DFT results

InMgScZn (space group No. 216), (110)-oriented surface, 7.2 Å thick
functional: r²SCAN+SOC
computed band gap: 0.00 eV

BaO6Br2 (space group C2/c), (110) surface, 12.3 Å film
functional: HSE06
computed band gap: 5.98 eV

Sc2PtPd (space group Fm-3m), (110) surface, 9.2 Å film
functional: HSE06
computed band gap: 0.00 eV

Ta5TiW6 (space group No. 71), (001)-oriented surface, 20.3 Å thick
functional: HISS
computed band gap: 0.00 eV

AcOPZn (space group No. 129), (100)-oriented surface, 18.3 Å thick
functional: mBEEF
computed band gap: 1.32 eV

Cu3Au-type MnPt3
functional: HSE12s
computed band gap: 0.00 eV

HgZnS2 (space group Pna21), (010) surface, 4.0 Å film
functional: LDA
computed band gap: 2.18 eV

CoPtNi2Al4 (space group P4mm), (110) surface, 10.2 Å film
functional: HSE06
computed band gap: 0.00 eV

Co5Rh4 (space group No. 139)
functional: HISS
computed band gap: 0.00 eV

Al8Mo3 (space group No. 12)
functional: HSE06
remark: doubtful
computed band gap: 0.28 eV

Co4FeIr7 (space group No. 10)
functional: HSEsol
computed band gap: 0.00 eV

Ag12InSn2 (space group No. 87)
functional: r²SCAN
computed band gap: 0.00 eV

Cu4Pt (space group No. 87), (001)-oriented surface, 3.7 Å thick
functional: HSE06
computed band gap: 0.00 eV

Ta3Nb2W5 (space group P2/m)
functional: r²SCAN+SOC
computed band gap: 0.00 eV

BiC3Ti4 (space group No. 166)
functional: HSE06
computed band gap: 0.00 eV

Ag2Au6Ge (space group No. 65), (010)-oriented surface, 7.0 Å thick
functional: HSE06
computed band gap: 0.00 eV